When C23H30O9 (P1) is calculated with r²SCAN+rVV10 shifted to the HSE06 gap, the E_onset (direct absorption, α = 1/μm) is 5.02 eV, the calculated onset energy in excess of the band gap E_g is 0.03 eV, the E_onset (direct absorption, α = 10/μm) is 5.02 eV, the direct optical absorption coefficient α at λ = 589 nm is 0.00 per μm and the ideal solar cell efficiency for a 0.5 μm thick absorber with direct absorption only is 0.0 %.
We ran r²SCAN+rVV10 on C32H30Cl4N4O4 (P-1) and found that its E_f is -0.16 eV/atom.
When Ni7GaAs2Te2 (I4/mmm) is calculated with r2SCAN meta-GGA, the cell volume per atom is 15.3 Å³/atom.
We ran r2SCAN meta-GGA on Li5SbS4 (Immm) and found that its conduction-band density-of-states effective mass is 1.1 m0, its electron effective density of states (Nc) at 300 K is 2.9e+19 per cm³, its energy difference between the first and second conduction bands is 0.26 eV, its hole effective mass m_p* is 0.53 m0, its m_dh* is 2.6 m0 and its effective density of states in the valence band at 300 K is 1e+20 per cm³.